Computed values

InP, interstitial N (N<sub>i</sub>)
functional: HSE06
d<sub>min</sub>(N–P), q = +1: 1.69 Å
d<sub>min</sub>(N–P), q = 0: 1.61 Å